Simulation summary

* Mg1 Se4 Zn3 in P-43m, H_{i}, atomically ordered alloy: r²SCAN distance from the H atom to its nearest neighbour, Se (charge +1) 1.48 Å, distance from the H atom to its nearest neighbour, Zn (charge -1) 1.63 Å